DFT results

Eu4OBr6 [P63mc]; r²SCAN+rVV10; formation energy: -2.52 eV/atom